Simulation summary

We ran r2SCAN+rVV10 on Cd2ZnTe2Se in Cmc21 (remark: without LO-TO splitting) and found that its highest zone-center phonon frequency is 211 cm⁻¹.